Calculated properties

formula, symmetry, system, functional, remark, mean change in bond length on relaxing from the ideal cut [%], largest distance between nuclei across the wire [Å]
hafnium disilicide, "Cmcm, No. 63", "isolated [001] wire in vacuum, 1.3 nm in diameter,, modeled as a periodic Hf10Si20 cell of 30 atoms", r2SCAN, -, -0.9, 12.4
titanium, "P63/mmc, No. 194", "isolated [0001] wire in vacuum, 0.44 nm in diameter,, 4 atoms per period", r2SCAN, "magnetic here, unlike the bulk, perhaps spuriously", -7.8, 2.5
Ru-Al compound Ru2Al3, "I4/mmm, No. 139", "isolated [100] wire in vacuum, 1.34 nm in diameter,, modeled as a periodic Al19Ru13 cell of 32 atoms", r2SCAN, "magnetic here, unlike the bulk, perhaps spuriously", -1.0, 12.6
Pt2Al3, P-3m1, "free-standing 0.44 nm diameter [0001] nanowire, 5 atoms per repeat, as Al3Pt2", r2SCAN, -, -3.4, 2.4
titanium aluminide, "P4/mmm, No. 123", "isolated [110] wire in vacuum, 1.71 nm in diameter,, Al20Ti20 repeat unit of 40 atoms, indices of the 4-atom cell", r2SCAN, "magnetic here, unlike the bulk, perhaps spuriously", -0.5, 16.6